First-principles data

DFT (LDA) predicts that ordered Na₀.₅Li₀.₅NbO₃ in R3, rhombohedral has a cell volume per atom of 11.0 Å3/atom.
optB86b-vdW gives SiAl₇ in P4/mmm, tetragonal an electronic density of states near the Fermi level (within about 0.2 eV) of 0.375 states/eV per atom.